First-principles data

At the r2SCAN level, Gd3TaO7 (#63) shows an absolute local spin moment on Gd including SOC of 6.82 Bohr magnetons and a total spin moment (SOC included) of 6.97 μB per formula unit. At the r2SCAN level, NaCdAs (#62) shows a main component V_zz of the EFG tensor at As of -7.10 ×10²¹ V/m², an As-site field-gradient asymmetry parameter of 0.67, a magnitude of C_Q(As) of 53.4 MHz and a highest nuclear quadrupole resonance frequency of arsenic of 28.6 MHz. At the r2SCAN level, BaRhOF4 (Pbcm) shows an electron occupation of the 2p subshell per fluorine atom of 5.7 and an occupied F 2p band center relative to the Fermi level of -3.91 eV. According to r2SCAN+U, Sr3Fe2O6 (#167) has a V/N of 13.4 Å^3/atom.